Computed values

| Crystal | Symmetry | System | Method | Remark | Result |
|---|---|---|---|---|---|
| rock salt MgO | - | carbon replacing oxygen (C_O), charge -1, spin 1/2, about D3d symmetry, nucleus: O with 6 Mg at 2.07 to 2.17 Å, 3.02 Å from the atom with the most spin, mean of 6 alike | DD-PBE0 on HSE06 geometries | - | isotropic ¹⁷O hyperfine coupling a -13.7 MHz; axial ¹⁷O hyperfine coupling b (A∥ = a + 2b) -3.66 MHz; quadrupole coupling eQVzz/h of ¹⁷O 0.30 MHz; net spin on the atom (in its Voronoi cell) 0.021 electrons |
| HfZrO4 | Pc, monoclinic | carbon-vacancy pair (C_O–V_O), polar orthorhombic phase, Hf and Zr in alternate (001) planes, charge +3, spin 1/2, on the O site with 1 Hf and 2 Zr at a mean 2.11 Å and the O site with 2 Hf and 1 Zr at a mean 2.11 Å, about C1 symmetry, nucleus: O with 1 C at 1.40 Å, 1 Hf at 2.17 Å and 2 Zr at 2.21 to 2.28 Å, 1.4 Å from the atom with the most spin | PBEsol on HSE06 geometries | - | isotropic ¹⁷O hyperfine coupling a -3.03 MHz; axial ¹⁷O hyperfine coupling b (A∥ = a + 2b) -15.9 MHz; quadrupole coupling eQVzz/h of ¹⁷O -5.81 MHz; net spin on the atom (in its Voronoi cell) 0.100 electrons |
| wurtzite ZnO | - | silicon-vacancy pair (Si_Zn–V_Zn), charge +2, spin 1, about Cs symmetry, nucleus: O with 3 Zn at 2.00 to 2.01 Å, with the most spin, mean of 2 alike | r2SCAN on HSE06 geometries | in a test radical the isotropic part was over 25% off the all-electron value | isotropic ¹⁷O hyperfine coupling a -36.0 MHz; axial ¹⁷O hyperfine coupling b (A∥ = a + 2b) -42.8 MHz |
| alpha-quartz SiO2 | - | chromium replacing silicon (Cr_Si), charge 0, spin 1, about C2 symmetry, nucleus: O with 1 Si at 1.62 Å and 1 Cr at 1.74 Å, 1.74 Å from the atom with the most spin, mean of 2 alike, the lower in isotropic coupling's size of 2 such | HSE06 | - | isotropic ¹⁷O hyperfine coupling a 1.55 MHz; axial ¹⁷O hyperfine coupling b (A∥ = a + 2b) 3.44 MHz; quadrupole coupling eQVzz/h of ¹⁷O -4.53 MHz; field-gradient asymmetry η 0.33; net spin on the atom (in its Voronoi cell) 0.045 electrons; net p spin on the atom (in its PAW sphere) 0.024 electrons |
| monoclinic HfO2 | P21/c, monoclinic | tin-hydrogen pair (Sn_Hf–H_i), charge 0, spin 1/2, about C1 symmetry, nucleus: O with 2 Hf at 2.02 to 2.10 Å and 1 Sn at 2.05 Å, 2.05 Å from the atom with the most spin | r2SCAN on HSE06 geometries | this charge is never the stable one; in a test radical the isotropic part was over 25% off the all-electron value | isotropic ¹⁷O hyperfine coupling a -70.7 MHz; axial ¹⁷O hyperfine coupling b (A∥ = a + 2b) -10.5 MHz |
| alpha-Al2O3 | R-3c | Si on Al's site next to a vacancy of Al, charge +1, spin 3/2, about C3 symmetry, nucleus: O with 4 Al at 1.86 to 2.07 Å, 2.28 Å from the atom with the most spin, mean of 3 alike | PBEsol on HSE06 geometries | the ground state is unsure | isotropic ¹⁷O hyperfine coupling a -8.24 MHz; axial ¹⁷O hyperfine coupling b (A∥ = a + 2b) -9.35 MHz; quadrupole coupling eQVzz/h of ¹⁷O 3.46 MHz; net spin on the atom (in its Voronoi cell) 0.172 electrons |
| sinoite (Si2N2O) | - | oxygen-on-nitrogen antisite (O_N), charge 0, spin 1/2, about C1 symmetry, nucleus: O with 2 Si at 1.62 Å, 3.78 Å from the atom with the most spin | DD-PBE0 on HSE06 geometries | this charge is never the stable one | isotropic ¹⁷O hyperfine coupling a -2.44 MHz; axial ¹⁷O hyperfine coupling b (A∥ = a + 2b) -0.19 MHz; quadrupole coupling eQVzz/h of ¹⁷O -5.29 MHz; net spin on the atom (in its Voronoi cell) 0.001 electrons |
| bixbyite In2O3 | Ia-3, cubic | zinc-vacancy pair (Zn_In–V_In), charge -1, spin 1/2, on the In site with 6 O at a mean 2.18 Å and the In site with 6 O at a mean 2.19 Å, about C1 symmetry, nucleus: O with 1 Zn at 2.13 Å and 3 In at 2.17 to 2.20 Å, 2.88 Å from the atom with the most spin | PBEsol on HSE06 geometries | - | isotropic ¹⁷O hyperfine coupling a -4.08 MHz; axial ¹⁷O hyperfine coupling b (A∥ = a + 2b) -3.28 MHz; net spin on the atom (in its Voronoi cell) 0.019 electrons |